Computed values

When cubic K<sub>3</sub>TeF (Pm-3m) is calculated with r²SCAN+rVV10, the calculated VBM–CBM gap is 3.17 eV.

We ran DFT-HSE06 on tetragonal Rb<sub>4</sub>Na<sub>2</sub>Pd<sub>3</sub>H<sub>6</sub> (I4/mmm) and found that its calculated VBM–CBM gap is 1.08 eV.

We ran DFT-HSE06 on rhombohedral ZnHfO<sub>3</sub> (R3c) and found that its calculated VBM–CBM gap is 5.34 eV.

When AlGeSe (P63mc) is calculated with r²SCAN+rVV10, the calculated VBM–CBM gap is 1.04 eV.

We ran DFT-HSE06 on rhombohedral LiAlC (R-3m) and found that its calculated VBM–CBM gap is 1.69 eV.

When Ba4HfTi3O12 (R-3m) is calculated with r²SCANh, the calculated VBM–CBM gap is 3.47 eV.

We ran DD-r²SCANH with spin-orbit coupling on orthorhombic Ba<sub>4</sub>SbI<sub>5</sub> (Cmmm) and found that its calculated VBM–CBM gap is 2.21 eV.

We ran DFT-HSE06 on orthorhombic RbInSn<sub>2</sub>Se<sub>6</sub> (Cmcm) and found that its calculated VBM–CBM gap is 1.61 eV.

We ran DFT-HSE06 on orthorhombic AgAuTe (Cmcm) and found that its calculated VBM–CBM gap is 0.00 eV.

We ran DFT-HSE06 on rhombohedral K<sub>2</sub>Ca(CO<sub>3</sub>)<sub>2</sub> (R-3m) and found that its calculated VBM–CBM gap is 6.35 eV.

When monoclinic Na<sub>2</sub>SnS<sub>3</sub> (C2/m) is calculated with DFT-HSE06, the calculated VBM–CBM gap is 2.54 eV.

We ran DFT-r2SCAN on K6Cu2O5 (C2/m) and found that its calculated VBM–CBM gap is 0.57 eV.

We ran DFT-HSE06 on Cu2HgS2 (C2/m) and found that its calculated VBM–CBM gap is 1.08 eV.

We ran DFT-HSE06 on K3As7 (R3) and found that its calculated VBM–CBM gap is 2.04 eV.

When gamma-InSe (R3m) is calculated with DFT-HSE06, the calculated VBM–CBM gap is 0.99 eV. Experiment gives it a band gap of 1.25 eV (γ, single crystal, 298 K, PL peak energy, exfoliated multilayer flake about 20 nm thick, photoluminescence).

We ran an optimally tuned hybrid with spin-orbit coupling on monoclinic BaPbO<sub>2</sub> (Cc) and found that its calculated VBM–CBM gap is 2.91 eV.

We ran DFT-r2SCAN on orthorhombic FePO<sub>4</sub> (C222) and found that its calculated VBM–CBM gap is 2.41 eV.

We ran DFT-HSE06 on orthorhombic NaLaSn (Pnma) and found that its calculated VBM–CBM gap is 0.00 eV.

When SbAsTeSe2 (R3m) is calculated with HSE06+D3, the calculated VBM–CBM gap is 0.20 eV.

When trigonal Mg(BF<sub>4</sub>)<sub>2</sub> (P-3m1) is calculated with DFT-HSE06, the calculated VBM–CBM gap is 10.32 eV.

We ran DFT-r2SCAN on tetragonal K<sub>5</sub>YO<sub>4</sub> (I-42m) and found that its calculated VBM–CBM gap is 2.91 eV.

We ran DFT-HSE06 on monoclinic Ag<sub>2</sub>GeTe<sub>3</sub> (Cc) and found that its calculated VBM–CBM gap is 0.48 eV. Measurements on Ag2GeTe3 (phase not stated) find a band gap of 0.25 eV (existence of the compound disputed).

When FeCl2F (C2) is calculated with r²SCAN+U, the calculated VBM–CBM gap is 1.49 eV.

When orthorhombic BaSi<sub>2</sub>O<sub>2</sub>N<sub>2</sub> (Cmc2<sub>1</sub>) is calculated with DFT-HSE06, the calculated VBM–CBM gap is 4.44 eV. Measurements on BaSi2O2N2 (phase not stated) find a band gap of 6.6 eV.